Simulation summary

r²SCAN+rVV10 predicts that a surface Si atom (bonded to 3 N, and to O of the adsorbate; 0.3 Å below the adsorbate-free surface's top heavy atom) beside intact adsorbed AlMe2(OiPr) on bare β-Si3N4(0001) (coverage 0.67 per nm²) (remark: the surface is metastable, as it has a lower form; at best metastable, as a reacted form is lower) has a shortest bond length Si-N of 1.69 Å, a longest bond length Si-N of 1.77 Å and a bond length Si-O (to the adsorbate) of 1.72 Å.